When B4 Co2 La1 Ru2 Y1 in C222 (+0.75% axial strain in the [100] direction) is calculated with r2SCAN+SOC, the density of states N(E) averaged over approximately EF ± 0.2 eV is 0.243 states/eV per atom, the strain energy per atom is 0.726 meV per atom and the σ (uniaxial, tension positive) is 2.242 GPa. We ran HSE06 hybrid DFT on As1 Ba1 I1 Sr1 in R3m and found that its lowest zone-center optical phonon frequency (negative if imaginary) is 51.25 cm⁻¹. When ZnTl2Se4 in I-4 is calculated with PET-OMAD-S (machine-learned potential), the volume is 27.2 Å³ per atom. We ran PET-OMat-S (machine-learned potential) on C1 Cr1 N1 Zr1 in R3m (remark: not the ground state; without LO-TO splitting) and found that its highest-frequency Γ mode without LO–TO splitting is 634 cm⁻¹. We ran r2SCAN meta-GGA on La1 Si1 Zn1 in I-4m2 and found that its density of states N(E) averaged over approximately EF ± 0.2 eV is 0.576 states/eV per atom, its polarization-averaged intraband plasma energy is 2.946 eV, its intraband plasma energy for polarisation parallel to the basal plane is 2.813 eV, its ωp ∥ c is 3.194 eV, its direction-averaged ρλ is 20.78 10⁻¹⁶ Ω m² and its ρλ perpendicular to the c-axis is 23.11 10⁻¹⁶ Ω m². When Bi1 Se2 Ti1 in P-6m2 is calculated with r2SCAN meta-GGA, the net spin moment is 0.21 μB/atom. When F4 La1 Tl1 in P4/mmm is calculated with HSE06 hybrid DFT (remark: doubtful: it includes the strain energy of another functional's geometry), the enthalpy of formation is -3.50 eV per atom. We ran r2SCAN-L on YCu2Al3 in P6/mmm (+1.5% shear strain between [0001] and [11-20]) and found that its calculated energy band gap is 0.00 eV. We ran GGA-PBEsol on Cd1 Ga1 Li1 Zn2 in I-4m2 (remark: without LO-TO splitting) and found that its highest-frequency Γ mode without LO–TO splitting is 241 cm⁻¹. When Hf1 Ni2 Sc3 in Fmm2 is calculated with r2SCAN meta-GGA, the lowest zone-center optical phonon frequency (negative if imaginary) is 82.59 cm⁻¹. We ran r2SCAN meta-GGA on KCdCl2Br in P4/mmm and found that its volume is 29.6 Å³ per atom. We ran MACE-MPA-0 (machine-learned potential) on Au1 Ba1 In5 in P4/mmm and found that its G_Hill is 19.20 GPa, its Young's modulus (Voigt–Reuss–Hill average) is 49.36 GPa, its c11 is 66.06 GPa, its c12 is 23.10 GPa, its c13 is 26.56 GPa and its c33 is 60.91 GPa. We ran r2SCAN meta-GGA on Au3 Cu3 Hf3 Ti2 Zr1 in Cmm2 (-1.2% axial strain in the [001] direction) (remark: without LO-TO splitting) and found that its highest-frequency Γ mode without LO–TO splitting is 253 cm⁻¹. We ran HSE06 hybrid DFT on Al3 As2 P1 in I-4m2 and found that its calculated energy band gap is 2.13 eV. When Cd1 Hg1 Mg1 Te3 in Imm2 is calculated with HSE06 hybrid DFT, the calculated energy band gap is 1.46 eV. We ran HSE06+D3(BJ) on BiSAt in P21/m (+1.5% uniaxial strain along [100]) (remark: without LO-TO splitting) and found that its highest-frequency Γ mode without LO–TO splitting is 259 cm⁻¹. We ran GGA-PBEsol on Ti2Au in I4/mmm and found that its Debye temperature from elastic wave velocities is 310.0 K. When In1 S3 Sc1 in R3c (with the lattice vectors of ScBiS3) is calculated with r2SCAN+D3(BJ)-ATM, the mean high-frequency relative permittivity is 7.823 and the orientationally averaged refractive index in the long-wavelength limit is 2.797. When Al1 In4 P4 Sb1 in Imm2 (-0.75% axial strain in the [010] direction) is calculated with r2SCAN meta-GGA, the volume is 26.2 Å³ per atom. We ran EAM (force field) on Mo1 Ni3 in Pm-3n and found that its G_Hill is 26.74 GPa, its Young's modulus (Voigt–Reuss–Hill average) is 75.74 GPa, its c11 is 288.3 GPa, its c12 is 81.92 GPa, its c44 is 5.53 GPa and its VRH Poisson's ratio is 0.416. We ran DFT-LDA on Sr8RuIr3 in Pm-3m (-1% uniaxial strain along [111]) and found that its density of states N(E) averaged over approximately EF ± 0.4 eV is 0.673 states/eV per atom, its strain energy per atom is 0.167 meV per atom and its σ (uniaxial, tension positive) is -0.200 GPa. When Be1 Te1 in P4/nmm is calculated with HSE06+D3(BJ), the calculated energy band gap is 2.57 eV. In experiments on Be1 Te1 (F-43m), the band gap is 2.8 eV. We ran vdW-DF3-opt1 on S2 Se4 Sn2 Zr1 in C2/m and found that its enthalpy of formation is -0.71 eV per atom. We ran GGA-PBEsol on Li6Br2ICl3 in P1 (remark: doubtful) and found that its directional harmonic mean hole mass ⟨1/mh*⟩⁻¹ is 1.891 mₑ.